Calculations on Y2PtZn (P4/mmm) with HSE06 yield a formation energy per atom of -0.89 eV atom⁻¹.

Calculations on SrMnCdP (P4/nmm) with PET-OMat-S (machine-learned potential) yield a formation energy per atom of -0.56 eV atom⁻¹.

With SCAN+rVV10, we obtain for Ir7Ge (Fm-3m) (remark: doubtful: it includes the strain energy of another functional's geometry) a formation energy per atom of 0.03 eV atom⁻¹.

With LDA, we obtain for SrMgCdSi2 (P4_2/mmc) a formation energy per atom of -0.34 eV atom⁻¹.

With HSE06, we obtain for MgCoIr2B (P4/mmm) a formation energy per atom of -0.19 eV atom⁻¹.

With r2SCAN+SOC, we obtain for Pd7PbSb2 (Fmmm) (remark: doubtful: it includes the strain energy of another functional's geometry) a formation energy per atom of -0.37 eV atom⁻¹.

Calculations on V4N (Pm-3m) with MACE-MPA-0 (machine-learned potential) yield a formation energy per atom of -0.50 eV atom⁻¹.

Calculations on Sr2AgO2Cl (R-3m) with PBEsol yield a formation energy per atom of -2.13 eV atom⁻¹.

Calculations on Y3ScO6 (R3) with r²SCAN yield a formation energy per atom of -3.83 eV atom⁻¹.

Calculations on Cd2SnSiAs4 (Aem2) with PBEsol yield a formation energy per atom of -0.07 eV atom⁻¹.

With r²SCAN, we obtain for VCo4Si5 (P3m1) a formation energy per atom of -0.27 eV atom⁻¹.

With HSE06, we obtain for Gd2HgPtAl8Ge4 (C2/m) a formation energy per atom of -0.51 eV atom⁻¹.

With PET-OMAD-S (machine-learned potential), we obtain for Y3Ga2PbGe (Cm) a formation energy per atom of -0.70 eV atom⁻¹.

Calculations on Cr4CoRh (F-43m) with TPSS (remark: doubtful: it includes the strain energy of another functional's geometry) yield a formation energy per atom of 0.14 eV atom⁻¹.

With rVV10, we obtain for Tl2HCl (P4/mmm) a formation energy per atom of -0.27 eV atom⁻¹.

Calculations on μ-Nb7Co6 with HSE06 yield a formation energy per atom of 0.14 eV atom⁻¹.